DFT results

Compound  Space group  Case  Method  Minimum He-N distance [Å]  d(He–V_W) with the vacancy at the nearest ideal W site [Å]
tungsten mononitride  Pm-3m, No. 221  V_W–He complex, He adjacent to 4 N  r2SCAN  2.15  0.00